compound	space group	method	result
AgSbTe2	R-3m	r2SCAN+rVV10	imaginary part of the dielectric constant due to interband transitions at 0.5 eV 0.02; imaginary part of the dielectric constant due to interband transitions at 0.75 eV 1.3; imaginary part of the dielectric constant due to interband transitions at 1 eV 14; imaginary part of the dielectric constant due to interband transitions at 1.25 eV 41; imaginary part of the dielectric constant due to interband transitions at 1.5 eV 58; imaginary part of the dielectric constant due to interband transitions at 2 eV 77
TiNb2C2	C2/c	r²SCAN	imaginary part of the dielectric constant due to interband transitions at 3 eV 13; imaginary part of the dielectric constant due to interband transitions at 5 eV 10
LaCdTl	P63/mmc, hexagonal	r²SCAN	imaginary part of the dielectric constant due to interband transitions at 0.5 eV 64; imaginary part of the dielectric constant due to interband transitions at 0.75 eV 32; imaginary part of the dielectric constant due to interband transitions at 1 eV 32; imaginary part of the dielectric constant due to interband transitions at 1.25 eV 28; imaginary part of the dielectric constant due to interband transitions at 1.5 eV 25; imaginary part of the dielectric constant due to interband transitions at 2 eV 20
TiFeNiPt	Pmmm, orthorhombic	r²SCAN	imaginary part of the dielectric constant due to interband transitions at 3 eV 23; imaginary part of the dielectric constant due to interband transitions at 5 eV 6.7
Y3Pd2CuAl3	P-62m, hexagonal	r²SCAN	imaginary part of the dielectric constant due to interband transitions at 3 eV 12; imaginary part of the dielectric constant due to interband transitions at 5 eV 7.4
MgHfTi	Cmcm, orthorhombic	r²SCAN	imaginary part of the dielectric constant due to interband transitions at 3 eV 15; imaginary part of the dielectric constant due to interband transitions at 5 eV 7.6
Y2AuSn	P21/m, monoclinic	r²SCAN	imaginary part of the dielectric constant due to interband transitions at 0.5 eV 38; imaginary part of the dielectric constant due to interband transitions at 0.75 eV 14; imaginary part of the dielectric constant due to interband transitions at 1 eV 14; imaginary part of the dielectric constant due to interband transitions at 1.25 eV 17; imaginary part of the dielectric constant due to interband transitions at 1.5 eV 22; imaginary part of the dielectric constant due to interband transitions at 2 eV 17
Ir2TiGe	I4/mmm	r²SCAN	imaginary part of the dielectric constant due to interband transitions at 0.5 eV 32; imaginary part of the dielectric constant due to interband transitions at 0.75 eV 31; imaginary part of the dielectric constant due to interband transitions at 1 eV 32; imaginary part of the dielectric constant due to interband transitions at 1.25 eV 29; imaginary part of the dielectric constant due to interband transitions at 1.5 eV 21; imaginary part of the dielectric constant due to interband transitions at 2 eV 19
Sc5PTe4	R-3m	r²SCAN	imaginary part of the dielectric constant due to interband transitions at 3 eV 6.8; imaginary part of the dielectric constant due to interband transitions at 5 eV 9.1
Sc2IrAu	P4/mmm	r²SCAN	imaginary part of the dielectric constant due to interband transitions at 0.5 eV 41; imaginary part of the dielectric constant due to interband transitions at 0.75 eV 30; imaginary part of the dielectric constant due to interband transitions at 1 eV 31; imaginary part of the dielectric constant due to interband transitions at 1.25 eV 22; imaginary part of the dielectric constant due to interband transitions at 1.5 eV 12; imaginary part of the dielectric constant due to interband transitions at 2 eV 8.6
LaAuSi	P-6m2, hexagonal	r²SCAN	imaginary part of the dielectric constant due to interband transitions at 3 eV 8.9; imaginary part of the dielectric constant due to interband transitions at 5 eV 9.7
HfCoIr	Imma, orthorhombic	r²SCAN	imaginary part of the dielectric constant due to interband transitions at 3 eV 17; imaginary part of the dielectric constant due to interband transitions at 5 eV 10
BiNbSe	C2/m, monoclinic	r²SCAN	imaginary part of the dielectric constant due to interband transitions at 3 eV 14; imaginary part of the dielectric constant due to interband transitions at 5 eV 9.5
Zr6C2O3N	C2/m, monoclinic	r²SCAN	imaginary part of the dielectric constant due to interband transitions at 0.5 eV 53; imaginary part of the dielectric constant due to interband transitions at 0.75 eV 26; imaginary part of the dielectric constant due to interband transitions at 1 eV 11; imaginary part of the dielectric constant due to interband transitions at 1.25 eV 6.8; imaginary part of the dielectric constant due to interband transitions at 1.5 eV 7.6; imaginary part of the dielectric constant due to interband transitions at 2 eV 14
Ca2Pt	P-62m, hexagonal	r²SCAN	imaginary part of the dielectric constant due to interband transitions at 3 eV 5.4; imaginary part of the dielectric constant due to interband transitions at 5 eV 5.9
Mo2Al8Si	C2/m, monoclinic	r²SCAN	imaginary part of the dielectric constant due to interband transitions at 3 eV 25; imaginary part of the dielectric constant due to interband transitions at 5 eV 15
Rh2HfAl	I4/mmm, tetragonal	r²SCAN	imaginary part of the dielectric constant due to interband transitions at 0.5 eV 12; imaginary part of the dielectric constant due to interband transitions at 0.75 eV 13; imaginary part of the dielectric constant due to interband transitions at 1 eV 15; imaginary part of the dielectric constant due to interband transitions at 1.25 eV 18; imaginary part of the dielectric constant due to interband transitions at 1.5 eV 17; imaginary part of the dielectric constant due to interband transitions at 2 eV 18
LaMg6Cu6	Immm, orthorhombic	r²SCAN	imaginary part of the dielectric constant due to interband transitions at 3 eV 7.5; imaginary part of the dielectric constant due to interband transitions at 5 eV 4.3
BaRu4P12	Im-3	r²SCAN	imaginary part of the dielectric constant due to interband transitions at 3 eV 14; imaginary part of the dielectric constant due to interband transitions at 5 eV 17
SmScSi	I4/mmm, tetragonal	r²SCAN	imaginary part of the dielectric constant due to interband transitions at 3 eV 11; imaginary part of the dielectric constant due to interband transitions at 5 eV 8.4
Ni2RuAl3	P4/mmm, tetragonal	r²SCAN	imaginary part of the dielectric constant due to interband transitions at 3 eV 7.3; imaginary part of the dielectric constant due to interband transitions at 5 eV 8.1
LaRh6GeAs3	P-6m2, hexagonal	r²SCAN	imaginary part of the dielectric constant due to interband transitions at 0.5 eV 50; imaginary part of the dielectric constant due to interband transitions at 0.75 eV 31; imaginary part of the dielectric constant due to interband transitions at 1 eV 19; imaginary part of the dielectric constant due to interband transitions at 1.25 eV 20; imaginary part of the dielectric constant due to interband transitions at 1.5 eV 24; imaginary part of the dielectric constant due to interband transitions at 2 eV 23
YPtSn2	Cmcm	r²SCAN	imaginary part of the dielectric constant due to interband transitions at 0.5 eV 31; imaginary part of the dielectric constant due to interband transitions at 0.75 eV 36; imaginary part of the dielectric constant due to interband transitions at 1 eV 33; imaginary part of the dielectric constant due to interband transitions at 1.25 eV 25; imaginary part of the dielectric constant due to interband transitions at 1.5 eV 19; imaginary part of the dielectric constant due to interband transitions at 2 eV 18
TaAgAl	P21/m	r²SCAN	imaginary part of the dielectric constant due to interband transitions at 3 eV 16; imaginary part of the dielectric constant due to interband transitions at 5 eV 10
Ru2ZrAl	Fm-3m, cubic	r²SCAN	imaginary part of the dielectric constant due to interband transitions at 0.5 eV 65; imaginary part of the dielectric constant due to interband transitions at 0.75 eV 22; imaginary part of the dielectric constant due to interband transitions at 1 eV 14; imaginary part of the dielectric constant due to interband transitions at 1.25 eV 8.9; imaginary part of the dielectric constant due to interband transitions at 1.5 eV 11; imaginary part of the dielectric constant due to interband transitions at 2 eV 21
TaSb3S8	R-3m, rhombohedral	r2SCAN+rVV10	imaginary part of the dielectric constant due to interband transitions at 0.5 eV 29; imaginary part of the dielectric constant due to interband transitions at 0.75 eV 6.6; imaginary part of the dielectric constant due to interband transitions at 1 eV 8.9; imaginary part of the dielectric constant due to interband transitions at 1.25 eV 1.1; imaginary part of the dielectric constant due to interband transitions at 1.5 eV 2.5; imaginary part of the dielectric constant due to interband transitions at 2 eV 3.7
MoAlB4	Immm, orthorhombic	r²SCAN	imaginary part of the dielectric constant due to interband transitions at 0.5 eV 35; imaginary part of the dielectric constant due to interband transitions at 0.75 eV 21; imaginary part of the dielectric constant due to interband transitions at 1 eV 17; imaginary part of the dielectric constant due to interband transitions at 1.25 eV 14; imaginary part of the dielectric constant due to interband transitions at 1.5 eV 11; imaginary part of the dielectric constant due to interband transitions at 2 eV 9.6
LaRh2Ga	R-3m	r²SCAN	imaginary part of the dielectric constant due to interband transitions at 3 eV 15; imaginary part of the dielectric constant due to interband transitions at 5 eV 5.6
SrAg4In	F-43m, cubic	r²SCAN	imaginary part of the dielectric constant due to interband transitions at 3 eV 5.5; imaginary part of the dielectric constant due to interband transitions at 5 eV 2.6
SrAu2In	P63/mmc, hexagonal	r²SCAN	imaginary part of the dielectric constant due to interband transitions at 3 eV 6.9; imaginary part of the dielectric constant due to interband transitions at 5 eV 4.6
Rh5Zn2GaB2	P4/mbm, tetragonal	r²SCAN	imaginary part of the dielectric constant due to interband transitions at 0.5 eV 62; imaginary part of the dielectric constant due to interband transitions at 0.75 eV 39; imaginary part of the dielectric constant due to interband transitions at 1 eV 28; imaginary part of the dielectric constant due to interband transitions at 1.25 eV 20; imaginary part of the dielectric constant due to interband transitions at 1.5 eV 16; imaginary part of the dielectric constant due to interband transitions at 2 eV 16
Y12Ni5Sn	Immm	r²SCAN	imaginary part of the dielectric constant due to interband transitions at 0.5 eV 52; imaginary part of the dielectric constant due to interband transitions at 0.75 eV 38; imaginary part of the dielectric constant due to interband transitions at 1 eV 41; imaginary part of the dielectric constant due to interband transitions at 1.25 eV 27; imaginary part of the dielectric constant due to interband transitions at 1.5 eV 23; imaginary part of the dielectric constant due to interband transitions at 2 eV 17